DFT results

| compound | functional | remark | ΔE_seg (reference: most stable solute site in bulk Ir, negative = segregation favored) [eV] |
|---|---|---|---|
| diffusion of Bi along the fcc Ir Σ5 (210)[001] symmetric tilt GB | r²SCAN | this method missed its lab check | -2.40 |